Simulation summary

According to r²SCAN+rVV10, C12H15ClO3 in P21 has an EFG tensor eigenvalue Vzz for Cl of 36.7 ×10²¹ V/m², a Cl quadrupolar asymmetry parameter ηQ of 0.06, a magnitude of e²qQ/h at the Cl site of 72.5 MHz and a highest pure quadrupole resonance frequency of chlorine of 36.3 MHz.